1. silicon(IV) oxide (SiO$_2$) (C222$_1$), (110) slab, 12.9 Å thin film: r²SCAN (remark: doubtful: it includes the strain energy of another functional's geometry) E$_{surf}$ 1.92 J/m^2; vs measured: SiO2 (phase not stated): mean surface energy = 0.307 J/m² (silica)
2. CoNiCu (C2/m), (100) slab, 18.3 Å thin film: GGA-PBEsol DOS near E$_F$ (about ±0.2 eV) 1.035 states/eV per atom, spin polarisation in the vicinity of the Fermi level -68.38 %, highest spin moment of any atom 1.814 μB